calcium pyrotantalate(110) surface in No. 12 (10.9 Å film) was studied in HSE06, where its mean nearest-neighbor separation equals 1.927 Å, its film thickness measured between the outermost atomic centers equals 9.895 Å and its min. internuclear distance equals 1.822 Å.